DFT results

chalcopyrite MgGeP2, under +0.75% shear between [100] and [001] by LC-ωPBE+SOC => theoretical band gap 6.31 eV; vs lab value: unstrained MgGeP2 (sphalerite, F-43m): band gap = 2.0 eV
SnCu2MgTe4 in #121 by HSE06 => theoretical band gap 0.90 eV